Simulation summary

Hg$_3$GeTe$_2$F$_6$ (P$\bar{3}$m1) | DFT-HSE06 | computed minimum direct band gap 3.66 eV | bandgap calculated with spin–orbit coupling (SOC) 3.25 eV | computed min. direct gap (incl. SOC) 3.53 eV